First-principles data

crystal, theory, remark, result
a-HfSiO4 on top of 4H-SiC, r²SCAN with hybrid band edges, a learned potential made the glass; this method failed a lab check: barrier for electrons, conduction band offset (HfSiO4 relative to 4H-SiC) 1.56 eV
P6/mmm YSi2 (10-10)/Pnma Sb2Se3 (100) stack, r²SCAN+rVV10 with HSE06 band edges, this method failed a lab check: a barrier's change between two metals on one substrate, Schottky barrier Φn 0.143 eV; Schottky barrier Φp 1.20 eV
In (101) bonded to BeO (11−20) (wurtzite structure), r²SCAN+rVV10 with HSE06 band edges, -, Schottky barrier Φn 4.81 eV
Pm-3m BaNbO3 (110)/I-42d CuInS2 (110) stack, r²SCAN+rVV10 with HSE06 band edges, this method failed a lab check: a barrier's change between two metals on one substrate, Schottky barrier Φn -0.504 eV; Schottky barrier Φp 1.69 eV
Cmcm YGe (010)/P4_2/mnm TiO2 (100) stack, r²SCAN+rVV10 with HSE06 band edges, this method failed a lab check: a barrier's change between two metals on one substrate, Schottky barrier Φn 0.469 eV; Schottky barrier Φp 2.91 eV
Fm-3m HoAs(100) on P42/mnm MgF2(100), r²SCAN+rVV10 with HSE06 band edges, this method failed a lab check: a barrier's change between two metals on one substrate; 4f levels left out, Schottky barrier Φn 2.72 eV; Schottky barrier Φp 6.91 eV
Fd-3m Bi2Ir2O7 (110)/F-43m CdSe (110) stack, r²SCAN+rVV10 with HSE06 band edges, this method failed a lab check: a barrier's change between two metals on one substrate, Schottky barrier Φn 0.378 eV; Schottky barrier Φp 1.01 eV
ML PtTe2/Cr (110), r²SCAN+rVV10 with HSE06 band edges, "the sheet didn't stay whole; this method failed a lab check: a barrier's change between two contacts, against spectra", Schottky barrier Φn 1.04 eV; Schottky barrier Φp -0.391 eV